Computed values

At the MS2 level, Ti2IrSi3 (space group #123) (cell parameters taken from Ru2IrSi3) shows a density of states within about 0.2 eV of the Fermi energy of 0.877 states/eV per atom.
At the HSE06 hybrid DFT level, Li2MnSnSe4 (space group #82) ((001) in-plane biaxial strain of -1.5%) shows an εzz (z normal to the (001) plane) of 1.801 %.
At the r2SCAN meta-GGA level, MnNiP4 (space group #10) shows an average distance from the Ni site to its 6 nearest neighbors of 2.291 Å.
At the DFT (PBEsol) level, ordered Ge0.5Sn0.5S0.5Se0.5 (space group #8) shows a hole effective mass (harmonic mean over directions) of 0.235 mₑ, a VRH shear modulus G of 21.77 GPa, a Young's modulus (Voigt–Reuss–Hill average) of 53.93 GPa, a Poisson's ratio νH in the Hill approximation of 0.239 and a vL (polycrystal) of 3.401 km s⁻¹.
According to M06-HF, Ba2ZrSnN4 (space group #82) has a calculated minimum direct band gap of 8.348 eV.
According to optB88-vdW, TaZn2Si (space group P4/mmm) has a volume of 15.0 A^3/atom.
At the DFT (PBEsol) level, ordered TiCuSiAs0.5P0.5 (space group #99) shows a volume of 13.7 A^3/atom.
At the PET-OMat-S (machine-learned potential) level, Ag2Cd2In2TeSe5 (space group P1) shows a bulk modulus of 42 GPa.